Computed values

compound	case	theory	remark	energy ΔE relative to a phase-separated mixture of 0.833 MgO (B1) and 0.167 BeO (B4) [meV per formula unit]
superlattice of alternating (110) layers of rock-salt MgO and BeO	alternating layers 5 and 1 cation planes thick, mechanically free	LDA	not checked against measurements	176.8
superlattice of alternating (111) layers of rock-salt MgO and BeO	alternating layers 5 and 1 cation planes thick, mechanically free	HSE06 on r2SCAN+rVV10 geometries	not checked against measurements	147.5